Q: What does r2SCAN+rVV10 give for a single Co adatom on Ru(0001) with a quarter monolayer of N (remark: not checked against measurements; the slab's magnetism may be an artefact; the added element's arrangement is assumed)?
A: The lowest hopping diffusion barrier is 0.376 eV.

Task: estimate the RPBE result for an isolated P atom on pristine W2N(001) (tetragonal, prototype β-Mo2N) (remark: the same calculation in r2SCAN+rVV10 missed its lab check on barriers; the surface is metastable, as it has a lower form).
Answer: lowest hopping diffusion barrier 2.075 eV and second-lowest directional hopping barrier for surface diffusion 2.257 eV